Computed values

[LAK on r2SCAN geometries] amorphous Ga-Zn oxide (Ga:Zn = 1:2), O atom (bonded to 1 Ga and 2 Zn; 3.50 Å from the defect) at an O vacancy holding one H (charge -1; as H on metal; the missing O was bonded to 3 Ga; nearest metals Ga at 1.5 Å, Ga at 1.9 Å, Ga at 2.0 Å, Zn at 2.5 Å and Zn at 3.4 Å) (remark: such values missed their lab check; a learned potential made the glass; it may ionize in a larger cell; metals trap two of the electrons, and in HSE06 such forms are almost never as stable as charge +1): quadrupole coupling C_Q of ¹⁷O = 5.37 MHz
[DFT (r2SCAN)] amorphous Ga-Zn-O with Ga:Zn = 2:1, O atom (bonded to 2 Ga and 1 Zn; 1.69 Å from the defect) at an O vacancy (charge +2; the missing O was bonded to 2 Ga and 1 Zn; nearest metals Ga at 2.0 Å, Ga at 2.4 Å, Zn at 2.9 Å, Ga at 3.0 Å and Zn at 3.7 Å) (remark: such values missed their lab check; a learned potential made the glass; includes a lasting rearrangement of the glass): quadrupole coupling C_Q of ¹⁷O = -6.41 MHz, field-gradient asymmetry η = 0.64
[HSE06 on r2SCAN geometries] amorphous In-Ga-Zn-O (In:Ga:Zn = 4:1:1), O atom (bonded to 3 In and 1 Zn; 3.33 Å from the defect) at an O vacancy holding two H (charge +2; as one H on metal and a hydroxyl; the missing O was bonded to 3 In; nearest metals In at 2.1 Å, In at 2.1 Å, In at 2.2 Å, In at 3.0 Å and In at 3.5 Å) (remark: such values missed their lab check; a learned potential made the glass; the structure isn't a minimum in HSE06): quadrupole coupling C_Q of ¹⁷O = -3.06 MHz
[DFT (r2SCAN)] amorphous In-Ga-Zn-O (In:Ga:Zn = 3:1:1), O atom (bonded to 3 In and 1 Zn; 3.90 Å from the defect) at an O vacancy (charge +2; the missing O was bonded to 2 In and 2 Zn; nearest metals In at 2.0 Å, In at 2.2 Å, Zn at 2.6 Å, Zn at 2.9 Å and Zn at 3.1 Å) (remark: such values missed their lab check; a learned potential made the glass; includes a lasting rearrangement of the glass): quadrupole coupling C_Q of ¹⁷O = 3.22 MHz, field-gradient asymmetry η = 0.39
[LAK on r2SCAN geometries] low-density non-crystalline InGaZnO4 (mass density 5.24 g/cm³), O atom (bonded to 2 Ga and 1 Zn; 3.24 Å from the defect) at an O vacancy (charge +2; the missing O was bonded to 1 In, 1 Ga and 1 Zn; nearest metals Ga at 2.4 Å, In at 2.5 Å, Zn at 2.6 Å, Ga at 2.8 Å and Zn at 3.3 Å) (remark: such values missed their lab check; a learned potential made the glass): quadrupole coupling C_Q of ¹⁷O = 5.13 MHz
[DFT (r2SCAN)] amorphous In-Ga-Zn-O (In:Ga:Zn = 2:1:2), O atom (bonded to 2 In, 1 Ga and 1 Zn; 3.61 Å from the defect) at interstitial H (charge -1; as a hydroxyl; nearest metals Zn at 2.3 Å, Zn at 2.4 Å, In at 2.4 Å, Zn at 2.5 Å and Ga at 3.3 Å) (remark: such values missed their lab check; a learned potential made the glass; it may ionize in a larger cell; metals trap two of the electrons, and in HSE06 such forms are almost never as stable as charge +1): quadrupole coupling C_Q of ¹⁷O = 3.31 MHz, field-gradient asymmetry η = 0.58
[r2SCAN with semicore states] amorphous In2O3, O atom (bonded to 4 In at 2.11 to 2.64 Å), quenched, defect-free, sample ID 5 (remark: such values missed their lab check; a learned potential made the glass): quadrupole coupling C_Q of ¹⁷O = 2.03 MHz
[r2SCAN with semicore states] amorphous In-Zn oxide (In:Zn = 1:3), O atom (bonded to 1 In and 3 Zn at 1.94 to 2.10 Å), defect-free, quenched sample 5 (remark: such values missed their lab check; a learned potential made the glass): quadrupole coupling C_Q of ¹⁷O = 1.19 MHz
[HSE06 on r2SCAN geometries] amorphous Ga-Zn-O with Ga:Zn = 1:5, O atom (bonded to 4 Zn; 2.92 Å from the defect) at an O vacancy holding two H (charge +2; as one H on metal and a hydroxyl; the missing O was bonded to 4 Zn; nearest metals Zn at 1.9 Å, Zn at 1.9 Å, Zn at 2.3 Å, Zn at 2.9 Å and Zn at 3.1 Å) (remark: such values missed their lab check; a learned potential made the glass): quadrupole coupling C_Q of ¹⁷O = -2.15 MHz
[LAK on r2SCAN geometries] amorphous In-Ga-Zn-O (In:Ga:Zn = 1:4:1), O atom (bonded to 1 In, 1 Ga and 1 Zn; 2.74 Å from the defect) at interstitial H (charge -1; as H on metal; nearest metals Zn at 1.7 Å, Zn at 1.7 Å, Ga at 2.6 Å, Ga at 3.1 Å and In at 3.3 Å) (remark: such values missed their lab check; a learned potential made the glass; usually not the lowest form at this charge): quadrupole coupling C_Q of ¹⁷O = 5.01 MHz
[DFT (r2SCAN)] amorphous In-Ga-Zn-O (In:Ga:Zn = 2:3:1), O atom (neighbours Ga at 1.87 Å (which has 4 O), Ga at 1.93 Å (4 O), Ga at 1.94 Å (5 O); 2.69 Å from the defect) at an O vacancy (charge +2; the missing O was bonded to 1 In, 2 Ga and 1 Zn; nearest metals Zn at 2.2 Å, Ga at 2.3 Å, Ga at 2.3 Å, In at 2.5 Å and Ga at 3.3 Å) (remark: such values missed their lab check; a learned potential made the glass; includes a lasting rearrangement of the glass): quadrupole coupling C_Q of ¹⁷O = 5.42 MHz, field-gradient asymmetry η = 0.59
[r2SCAN with semicore states] amorphous In-Ga-Zn-O (In:Ga:Zn = 1:1:4), O atom (bonded to 4 Zn at 1.89 to 2.06 Å), quenched, defect-free, sample ID 5 (remark: such values missed their lab check; a learned potential made the glass): quadrupole coupling C_Q of ¹⁷O = 1.13 MHz
[HSE06 on r2SCAN geometries] amorphous In-Zn-O with In:Zn = 1:2, O atom (bonded to 1 In and 3 Zn; 3.27 Å from the defect) at an O vacancy (charge 0; the missing O was bonded to 1 In and 2 Zn; nearest metals Zn at 1.6 Å, Zn at 1.6 Å, In at 1.9 Å, Zn at 3.3 Å and Zn at 3.4 Å) (remark: such values missed their lab check; a learned potential made the glass): quadrupole coupling C_Q of ¹⁷O = -2.31 MHz
[HSE06 on r2SCAN geometries] amorphous In-Ga-O with In:Ga = 2:1, O atom (bonded to 3 In; 3.07 Å from the defect) at an O vacancy holding one H (charge -1; as H on metal; the missing O was bonded to 2 In and 1 Ga; nearest metals In at 1.6 Å, Ga at 1.8 Å, In at 2.2 Å, In at 3.5 Å and In at 3.5 Å) (remark: such values missed their lab check; a learned potential made the glass; it may ionize in a larger cell; metals trap two of the electrons, and in HSE06 such forms are almost never as stable as charge +1): quadrupole coupling C_Q of ¹⁷O = 2.90 MHz
[HSE06 on r2SCAN geometries] amorphous In-Zn-O with In:Zn = 1:1, O atom (bonded to 2 In and 2 Zn; 3.15 Å from the defect) at an O vacancy (charge 0; the missing O was bonded to 1 In and 3 Zn; nearest metals In at 1.9 Å, Zn at 2.0 Å, Zn at 2.3 Å, Zn at 2.4 Å and In at 2.9 Å) (remark: such values missed their lab check; a learned potential made the glass; it may ionize in a larger cell; the sign means little, as η is near 1): quadrupole coupling C_Q of ¹⁷O = -1.78 MHz
[DFT (r2SCAN)] amorphous In-Ga-O with In:Ga = 1:2, O atom (bonded to 1 In and 2 Ga; 2.89 Å from the defect) at interstitial H (charge -1; as a hydroxyl; nearest metals Ga at 2.5 Å, In at 2.7 Å, Ga at 3.1 Å, In at 3.2 Å and Ga at 3.2 Å) (remark: such values missed their lab check; a learned potential made the glass; the structure isn't a minimum in HSE06; metals trap two of the electrons, and in HSE06 such forms are almost never as stable as charge +1; includes a lasting rearrangement of the glass): quadrupole coupling C_Q of ¹⁷O = 5.33 MHz, field-gradient asymmetry η = 0.36
[r2SCAN with semicore states] amorphous In-Ga-Zn-O (In:Ga:Zn = 1:1:2), O atom (bonded to 1 In, 1 Ga and 2 Zn at 1.84 to 2.21 Å), quenched, defect-free, sample ID 8 (remark: such values missed their lab check; a learned potential made the glass): quadrupole coupling C_Q of ¹⁷O = 3.80 MHz
[HSE06 on r2SCAN geometries] amorphous Ga-Zn-O with Ga:Zn = 5:1, O atom (bonded to 3 Ga; 3.35 Å from the defect) at an O vacancy holding two H (charge +2; as one H on metal and a hydroxyl; the missing O was bonded to 2 Ga and 1 Zn; nearest metals Ga at 1.8 Å, Ga at 2.1 Å, Zn at 2.5 Å, Ga at 2.9 Å and Ga at 3.1 Å) (remark: such values missed their lab check; a learned potential made the glass): quadrupole coupling C_Q of ¹⁷O = 4.65 MHz
[LAK on r2SCAN geometries] amorphous In-Zn-O with In:Zn = 5:1, O atom (bonded to 4 In at 2.06 to 2.45 Å), quenched, defect-free, sample ID 3 (remark: such values missed their lab check; a learned potential made the glass): quadrupole coupling C_Q of ¹⁷O = 2.12 MHz
[LAK on r2SCAN geometries] amorphous In-Ga-O with In:Ga = 1:1, O atom (bonded to 2 In and 1 Ga; 3.07 Å from the defect) at interstitial H (charge +1; as a hydroxyl; nearest metals Ga at 2.4 Å, In at 2.6 Å, In at 2.6 Å, In at 2.7 Å and In at 2.9 Å) (remark: such values missed their lab check; a learned potential made the glass): quadrupole coupling C_Q of ¹⁷O = 5.35 MHz
[LAK on r2SCAN geometries] amorphous In-Ga-Zn-O (In:Ga:Zn = 1:3:2), O atom (bonded to 2 In and 1 Ga; 3.96 Å from the defect) at interstitial H (charge -1; as a hydroxyl; nearest metals Zn at 2.4 Å, Zn at 2.4 Å, Zn at 2.4 Å, Ga at 2.6 Å and In at 2.7 Å) (remark: such values missed their lab check; a learned potential made the glass; metals trap two of the electrons, and in HSE06 such forms are almost never as stable as charge +1; includes a lasting rearrangement of the glass): quadrupole coupling C_Q of ¹⁷O = 3.63 MHz
[LAK on r2SCAN geometries] amorphous In-Ga-O with In:Ga = 1:5, O atom (bonded to 3 Ga at 1.84 to 2.15 Å), quenched, defect-free, sample ID 4 (remark: such values missed their lab check; a learned potential made the glass): quadrupole coupling C_Q of ¹⁷O = 5.18 MHz
[LAK on r2SCAN geometries] amorphous Ga2O3, O atom (bonded to 3 Ga; 2.83 Å from the defect) at interstitial H (charge -1; as a hydroxyl; nearest metals Ga at 2.4 Å, Ga at 2.6 Å, Ga at 2.6 Å, Ga at 2.7 Å and Ga at 2.8 Å) (remark: such values missed their lab check; a learned potential made the glass; metals trap two of the electrons; includes a lasting rearrangement of the glass): quadrupole coupling C_Q of ¹⁷O = 5.82 MHz
[LAK on r2SCAN geometries] amorphous In-Ga-Zn-O (In:Ga:Zn = 1:2:1), O atom (bonded to 1 In and 2 Ga at 1.86 to 2.25 Å), quenched, defect-free, sample ID 7 (remark: such values missed their lab check; a learned potential made the glass): quadrupole coupling C_Q of ¹⁷O = 5.32 MHz
[DFT (r2SCAN)] amorphous In-Ga-Zn oxide (In:Ga:Zn = 3:2:1), O atom (bonded to 1 In and 2 Ga; 3.16 Å from the defect) at an O vacancy holding one H (charge +1; as H on metal; the missing O was bonded to 1 In, 1 Ga and 1 Zn; nearest metals Ga at 1.8 Å, Zn at 1.9 Å, In at 2.3 Å, Ga at 3.2 Å and Ga at 3.5 Å) (remark: such values missed their lab check; a learned potential made the glass): quadrupole coupling C_Q of ¹⁷O = 4.75 MHz, field-gradient asymmetry η = 0.44
[r2SCAN with semicore states] amorphous In-Ga-Zn oxide (In:Ga:Zn = 2:1:3), O atom (bonded to 2 In and 2 Zn at 1.98 to 2.22 Å), defect-free, quenched sample 7 (remark: such values missed their lab check; a learned potential made the glass): quadrupole coupling C_Q of ¹⁷O = -2.84 MHz
[DFT (r2SCAN)] amorphous In-Ga-Zn-O (In:Ga:Zn = 10:1:1), O atom (bonded to 3 In and 1 Zn; 3.65 Å from the defect) at an O vacancy holding two H (charge +2; as one H on metal and a hydroxyl; the missing O was bonded to 2 In and 1 Ga; nearest metals Ga at 1.8 Å, In at 2.0 Å, In at 2.3 Å, In at 3.2 Å and In at 3.5 Å) (remark: such values missed their lab check; a learned potential made the glass): quadrupole coupling C_Q of ¹⁷O = -3.22 MHz, field-gradient asymmetry η = 0.66
[LAK on r2SCAN geometries] amorphous In-Ga-Zn-O (In:Ga:Zn = 4:2:3), O atom (bonded to 2 Ga and 1 Zn; 3.17 Å from the defect) at an O vacancy holding one H (charge -1; as H on metal; the missing O was bonded to 2 In and 2 Zn; nearest metals In at 1.7 Å, In at 2.1 Å, Zn at 2.3 Å, Zn at 2.3 Å and In at 3.2 Å) (remark: such values missed their lab check; a learned potential made the glass; metals trap two of the electrons, and in HSE06 such forms are almost never as stable as charge +1; the sign means little, as η is near 1): quadrupole coupling C_Q of ¹⁷O = -4.75 MHz
[DFT (r2SCAN)] amorphous In-Zn-O with In:Zn = 2:1, O atom (of a hydroxyl; neighbours In at 2.21 Å (which has 5 O), In at 2.25 Å (6 O), In at 2.45 Å (6 O); H at 0.975 Å; 0.98 Å from the defect) at interstitial H (charge +1; as a hydroxyl; nearest metals In at 2.6 Å, In at 2.6 Å, In at 2.6 Å, In at 2.7 Å and Zn at 2.8 Å) (remark: such values missed their lab check; a learned potential made the glass; includes a lasting rearrangement of the glass): quadrupole coupling C_Q of ¹⁷O = -6.36 MHz, field-gradient asymmetry η = 0.33
[HSE06 on r2SCAN geometries] amorphous In-Ga-Zn-O (In:Ga:Zn = 1:3:6), O atom (neighbours Ga at 1.93 Å (which has 3 O), Zn at 1.98 Å (4 O), Zn at 2.02 Å (4 O), Zn at 2.05 Å (4 O); 3.9 Å from the defect) at an O vacancy holding one H (charge -1; as H on metal; the missing O was bonded to 1 Ga and 3 Zn; nearest metals Ga at 1.8 Å, Zn at 2.0 Å, Zn at 2.0 Å, Zn at 2.6 Å and In at 3.3 Å) (remark: such values missed their lab check; a learned potential made the glass; it may ionize in a larger cell; metals trap two of the electrons, and in HSE06 such forms are almost never as stable as charge +1): quadrupole coupling C_Q of ¹⁷O = 1.69 MHz, field-gradient asymmetry η = 0.61